DFT results

amorphous InGaZnO4 with a low mass density of 5.53 g cm⁻³, Zn atom (bonded to 4 O; to 5 O without the defect; 2.66 Å from the defect) at an O vacancy holding one H (charge -1; as H on metal; the missing O was bonded to 1 In, 1 Ga and 2 Zn; nearest metals Ga at 1.9 Å, Zn at 2.0 Å, In at 2.2 Å, Zn at 2.7 Å and Ga at 3.5 Å); LAK on r²SCAN geometries (remark: such values missed their lab check; a learned potential made the glass; it may ionize in a larger cell; metals trap two of the electrons, and in HSE06 such forms are almost never as stable as charge +1); electric quadrupole interaction constant C_Q(⁶⁷Zn) -15.8 MHz